Within PET-OMAD-S (machine-learned potential), cubic ordered Al0.25Ga0.75N [Pm-3m] is found to have an alloy formation enthalpy from the Fm-3m parent compounds AlN and GaN of 21.15 meV/atom.